First-principles data

We ran r²SCAN with spin–orbit coupling on Tl₂PaF₇ (thallium protactinium fluoride) [C2/c] and found that its hole-band spin splitting is 0.00 meV, its valence-band spin-splitting coefficient α is 0.00 eV Å, its magnitude of the conduction-band spin splitting is 0.00 meV and its conduction-band spin-splitting coefficient α is 0.00 eV Å.
When Ca2SeCl2 [R-3m] is calculated with r²SCAN with spin–orbit coupling, the hole-band spin splitting is 0.00 meV, the valence-band spin-splitting coefficient α is 0.00 eV Å, the magnitude of the conduction-band spin splitting is 0.00 meV and the conduction-band spin-splitting coefficient α is 0.00 eV Å.
When La₂Ti₃O₉ (lanthanum titanium oxide) [C2/m] is calculated with r²SCAN with spin–orbit coupling, the hole-band spin splitting is 0.00 meV, the valence-band spin-splitting coefficient α is 0.00 eV Å, the magnitude of the conduction-band spin splitting is 0.00 meV and the conduction-band spin-splitting coefficient α is 0.00 eV Å.
When Na₄CaSi₂Se₆ [C2] is calculated with r²SCAN with spin–orbit coupling, the hole-band spin splitting is 24 meV and the magnitude of the conduction-band spin splitting is 0.00 meV.
When CsTl₃(SeO₃)₂ [P3̄] is calculated with r²SCAN with spin–orbit coupling, the hole-band spin splitting is 0.00 meV, the valence-band spin-splitting coefficient α is 0.00 eV Å, the magnitude of the conduction-band spin splitting is 0.00 meV and the conduction-band spin-splitting coefficient α is 0.00 eV Å.
We ran r²SCAN with spin–orbit coupling on KCuZrS₃ (potassium copper zirconium sulfide) [Cmcm] and found that its hole-band spin splitting is 0.00 meV, its valence-band spin-splitting coefficient α is 0.00 eV Å, its magnitude of the conduction-band spin splitting is 0.00 meV and its conduction-band spin-splitting coefficient α is 0.00 eV Å.
We ran r²SCAN with spin–orbit coupling on C6H14O6 [P21] and found that its hole-band spin splitting is 1 meV and its magnitude of the conduction-band spin splitting is 0.00 meV.
When SD-Li₂PO₂N is calculated with r²SCAN with spin–orbit coupling, the hole-band spin splitting is 0.00 meV and the magnitude of the conduction-band spin splitting is 0.00 meV.
When C10H4Br4N2 [P-1] is calculated with r²SCAN with spin–orbit coupling, the hole-band spin splitting is 0.00 meV, the valence-band spin-splitting coefficient α is 0.00 eV Å, the magnitude of the conduction-band spin splitting is 0.00 meV and the conduction-band spin-splitting coefficient α is 0.00 eV Å.
We ran r²SCAN with spin–orbit coupling on C₁₀H₁₀N₄O₃ [C2] and found that its hole-band spin splitting is 0.00 meV and its magnitude of the conduction-band spin splitting is 0.00 meV.
When C₁₁H₁₄N₃O₅P [P1̄] is calculated with r²SCAN with spin–orbit coupling, the hole-band spin splitting is 0.00 meV, the valence-band spin-splitting coefficient α is 0.00 eV Å, the magnitude of the conduction-band spin splitting is 0.00 meV and the conduction-band spin-splitting coefficient α is 0.00 eV Å.
When KTlBr4 [Pnna] is calculated with r²SCAN with spin–orbit coupling, the hole-band spin splitting is 0.00 meV, the valence-band spin-splitting coefficient α is 0.00 eV Å, the magnitude of the conduction-band spin splitting is 0.00 meV and the conduction-band spin-splitting coefficient α is 0.00 eV Å.